Computed values

trinickel silicide (Ni3Si) (Pm-3m, cubic), vacancy-mediated Nb diffusion, Ni-substitutional, in a pair with V_Ni, rich limits at Δμ_i = 0 or zero vacancy formation energy, whichever is reached first, without other compounds / DFT (r2SCAN) (remark: this method missed its lab check; an upper bound; diffusion in real samples may be far faster) / activation energy of diffusion with equilibrium vacancies, Ni-rich 2.28 eV / activation energy of diffusion with equilibrium vacancies, Si-rich 1.70 eV
Ni2Al3 (P-3m1), Ta migration by the vacancy mechanism, on Ni's site, paired with a vacancy of Ni, rich limits set by the pure elements or spontaneous vacancies, ignoring other compounds / PBEsol on r²SCAN geometries (remark: the same calculation in r2SCAN missed its lab check; may not be converged with the cell's size; an upper bound; diffusion in real samples may be far faster) / activation energy of diffusion with equilibrium vacancies, Ni-rich 2.89 eV / activation energy of diffusion with equilibrium vacancies, Al-rich 1.34 eV
c-indium(III) oxide, F-vacancy pair (F(O)–V(In)), In site in a shell of 6 O, mean radius 2.19 Å, charge states -1 and -2 with net moments of 1 μB and 0 μB respectively / DD-r²SCAN (remark: one charge is never the lowest (negative U); the host also self-traps holes; such values missed their lab check) / vertical PL energy, valence band hole captured by the defect at q = -2 1.08 eV / vertical photoionisation energy for hole release from charge state -1 3.49 eV
additional Ar atom in a-TiSi, in one cell, at the most stable site, with nearby atoms Ti 2.58, Ti 2.60, Si 2.81, Si 2.83, Ti 3.15, Ti 3.25 Å away, without zero-point energy / DFT (r2SCAN) (remark: not checked against measurements; a site's energy may be too low, if the glass itself settled; a most stable site has a host atom moved to another place, and a lower one may have been missed; a learned potential made the glass) / dissolution energy at the most stable site per atom, from Ar gas 3.92 eV
single Ta adatom at an A step (with a square microfacet) of Ti(0001) / DFT-PBEsol (remark: the same calculation in r2SCAN+rVV10 missed its lab check on barriers; the adatom is metastable, as it's lower once it enters or rearranges the surface; it may sink or react before it hops; a lower route may have been missed; the program warned about an electronic state) / interlayer hopping barrier E_a, upper step edge → lower terrace 1.869 eV
adsorbed CF2 on clean TiC(100), coverage 0.82 × 10¹⁴ cm⁻², molecular state / r²SCAN+rVV10 (remark: this method missed its lab check) / adsorption energy (negative if bound) -2.57 eV
gas-phase ligand-exchange reaction RuCl2(CO)3 + Al(CH3)3 → Ru(CH3)Cl(CO)3 + Al(CH3)2Cl / ωB97M-V//ωB97X-D3(BJ) (ωB97X-V for some structures) / κ_Eck at 100 °C for the highest-lying TS 1 / κ_Eck at 200 °C for the highest-lying TS 1 / κ_Eck at 300 °C for the highest-lying TS 1 / κ_Eck at 400 °C for the highest-lying TS 1
amorphous InGaZnO_x (In/Ga/Zn molar ratio 2/3/1), random atom, undefected / r²SCAN ΔSCF (remark: not checked against measurements; a learned potential made the glass) / O 1s BE shift vs. the defect-free film's O mean (average of the 3 sites with 1 In, 1 Ga, and 1 Zn nearest neighbors) 0.09 eV / mean shift in Zn 2p core-electron binding energy (ΔCEBE) across 16 sites, measured from the zinc average in the defect-free film 0.11 eV / ΔBE(Zn 2p) relative to the Zn mean in the defect-free film (min of 16 sites) -0.20 eV / highest of 16 site-resolved zinc 2p binding-energy shifts, with the zinc mean in the defect-free film taken as zero 0.41 eV / site-to-site variation (1σ) in the Zn 2p core-level shift across 16 sites 0.16 eV / Zn 2p XPS binding-energy shift from the element's average in the defect-free film (mean over the 12 sites 4-fold coordinated by O) 0.11 eV
gallium nitride (GaN), Al-Li pair (Al(Ga)–Li(Ga)), charge -1, spin 1/2, about C1 symmetry, nucleus: Ga with 4 N at 1.93 to 1.96 Å, 1.94 Å from the atom with the most spin, the lower in isotropic coupling's size of 2 such / hybrid DFT (HSE06) (remark: the isotropic part lacks core polarization) / isotropic hf interaction constant a of ⁶⁹Ga -93.2 MHz / Ga-69 dipolar hyperfine constant A_dip (A∥ = A_iso + 2A_dip) 0.37 MHz
bare RuAl(110), ordered monolayer of the alkyne C10H18 (R-C≡CH → RCC* + ½ H2, R = octyl), 5.32 molecules per nm², 2 per cell / BEEF-vdW on rev-vdW-DF2 geometries (remark: not checked against measurements; r2SCAN+rVV10's magnetism here may be an artefact) / energy of reaction per attached molecule starting from the unfunctionalised substrate and the gas (negative if downhill) -2.19 eV / work function of the surface without the monolayer 4.91 eV
interstitial Cl in amorphous Ga-Zn-O with an Ga/Zn atomic ratio of 1/1, site where the -1 charge state is a chloride anion, Cl coordinated to three Zn atoms at 2.27, 2.59 and 2.73 Å, E_F at the conduction band edge, with respect to 1/2 Cl2 / DD-PBE0 (remark: a learned potential made the glass; not checked against measurements; one site in one model; includes a lasting rearrangement of the glass) / energy required to form the defect in charge state -1 -2.79 eV
bilayer of GaSe-type GaInS2 (S-In-Ga-S from the bottom) on GaSe-type GaInS2 (S-Ga-In-S from the bottom) sliding from AbbA BccB to AbbA CaaC stacking, anion positions in capital letters, lowest atomic plane first / r²SCAN+rVV10 (remark: this method missed its lab check) / Frenkel–Kontorova width of a shear-type domain wall 4.06 nm
amorphous In-Ga-Zn oxide (In:Ga:Zn = 2:1:3), O atom (bonded to 2 In and 1 Ga; 2.94 Å from the defect) at an O vacancy (charge 0; the missing O was bonded to 2 In and 2 Zn; nearest metals In at 1.3 Å, Zn at 2.1 Å, In at 2.4 Å, Zn at 3.1 Å and Zn at 3.1 Å) / DFT (r2SCAN) (remark: such values missed their lab check; a learned potential made the glass) / ¹⁷O quadrupolar coupling constant C_Q 4.60 MHz / quadrupolar asymmetry parameter η_Q 0.37
clean w-ZnO(10-10), reaction Zn* + Hdmae(g) → Zn(dmae)* + H* (on O) (dmae = 2-dimethylaminoethoxide) at a top Zn atom (originally bonded to 3 O), A = 1.34 nm² per surface cell / RPBE//r²SCAN+rVV10 (remark: not checked against measurements) / energy of reaction for ligand uptake -0.95 eV
aluminum antimonide (AlSb) (F-43m, cubic), PKA on the Al sublattice, primary knock-on atom with 4 bonds to Sb, given 18.8 eV of kinetic energy along [-1 -0.72 0.65], 11° from head-on with a bonded neighbor, aimed 0.5 Å wide of the Sb atom 2.6 Å ahead, one 144-atom simulation at 0 K / DFT (r2SCAN) (remark: not checked against measurements) / excess potential energy ΔE_pot over the pristine lattice at the trajectory's highest-energy snapshot 14.72 eV
amorphous InGaZnO_x (In/Ga/Zn molar ratio 1/1/2), Ga atom (with a share of the trapped electrons; neighbours O at 1.88, 1.91 and 1.92 Å; nearest metal Zn at 2.58 Å; 1.63 Å from the defect) at an O vacancy with one H 2.2 Å away (charge -1; as H on metal; the missing O was bonded to 2 Ga and 1 Zn; the metals nearest to the vacant site are Ga at 1.6 Å, Zn at 1.7 Å, Ga at 2.7 Å, Zn at 3.1 Å and Zn at 3.2 Å) / r²SCAN ΔSCF (remark: not checked against measurements; a learned potential made the glass; metals trap two of the electrons, and in HSE06 such forms are almost never as stable as charge +1; includes a lasting rearrangement of the glass; without the cell's charged background, about 0.2 eV higher per unit of positive charge) / core-electron binding energy shift ΔCEBE of Ga 2p from the Ga mean in the defect-free film -0.55 eV